Calculated properties

Compound	Symmetry	Method	Remark	Maximum zone-center phonon frequency (no LO-TO splitting) [1/cm]
orthorhombic Mn2FeNi	Pmm2, orthorhombic	DFT (PBEsol)	without LO-TO splitting	335